Computed values

[r²SCAN] CsSrCO3F [P-6m2], -0.75% biaxial strain in the (11-20) plane (remark: without LO-TO splitting): highest zone-center phonon frequency = 1453 cm-1
[HSE12] In2Al2PAs3 [P-4m2], +2% biaxial strain in the (110) plane, other dimensions held: calculated smallest direct gap = 1.633 eV, energy relative to the unstrained cell = 9.519 meV/atom, mean in-plane stress, positive in tension = 2.955 GPa
[HISS+SOC] LaThN2I [P21/m]: calculated smallest direct gap = 3.697 eV, hole mass (harmonic mean over directions) = 1.462 m_e, shear modulus (Hill average) = 20.42 GPa, Young's modulus (Hill average) = 53.89 GPa, Poisson's ratio (Hill average) = 0.320, longitudinal speed of sound in a polycrystal = 3.380 km/s
[PBEsol on HSE06 bands with spin–orbit coupling] InGaZnO4 [R3m], -3% biaxial strain in the (11-20) plane: electron mobility at 300 K (mean over directions) = 314.3 cm²/(V s), electron mobility at 300 K (in the strained plane, on average) = 298.2 cm²/(V s), electron mobility at 300 K (normal to the strained plane) = 346.5 cm²/(V s); vs measured: InGaZnO4 (amorphous): electron mobility = 19 cm²/(V s) (Hall mobility, high-quality film, annealed at 400 C)
[HSE06] ZnCd3SSe2Te [Cm], +2% uniaxial strain along [010]: lattice constant a = 14.24 Å, lattice constant b = 4.355 Å, lattice constant c = 7.390 Å, density = 5.320 g/cm³, mean distance to the nearest neighbour = 2.558 Å, shortest distance from Te to its first shell of neighbours = 2.663 Å
[MACE-MPA-0 (machine-learned potential)] ScGaAu2O6 [P2/m]: bulk modulus = 117 GPa
[r²SCAN] Ca2OBrI [C2/m]: formation energy = -2.6 eV/atom
[PBEsol] TiHfZr2 [P4/mmm] (remark: without LO-TO splitting): highest zone-center phonon frequency = 194 cm-1
[PET-MAD-S 1.6 (machine-learned potential)] Sc5Ru [C2/m]: volume = 22 Å³/atom
[PBEsol] Hg2SSe [P63mc]: formation energy = -0.2 eV/atom
[PBEsol] SiP [I4mm], on the lattice of GeP: density of states within about 0.2 eV of the Fermi level = 0.207 states/eV per atom, mean Fermi velocity = 14.23 10⁵ m/s, Drude plasma energy (mean over directions) = 7.836 eV, Drude plasma energy (in the basal plane) = 9.332 eV, Drude plasma energy (along c) = 3.169 eV, resistivity times mean free path, ρλ (mean over directions) = 11.27 10⁻¹⁶ Ω m²
[r²SCAN] Ir5Al3 [Cmmm]: density of states within about 0.2 eV of the Fermi level = 0.648 states/eV per atom
[r2SCAN+D3(BJ)] Au2BrI [P-421m], +1% uniaxial strain along [110]: mean transverse strain = -0.339 %
[r²SCAN] YPdLi4 [F-43m]: density of states within about 0.2 eV of the Fermi level = 0.827 states/eV per atom, Drude plasma energy (mean over directions) = 3.991 eV, resistivity times mean free path, ρλ (mean over directions) = 11.91 10⁻¹⁶ Ω m²
[MACE-MPA-0 (machine-learned potential)] LaGd2In [P4/mmm] (remark: not the ground state): lowest optical phonon at the zone centre (negative if imaginary) = 64.11 cm⁻¹
[r²SCAN] ZrPtIn [P63/mmc]: resistivity times mean free path, ρλ (along c) = 9.600 10⁻¹⁶ Ω m²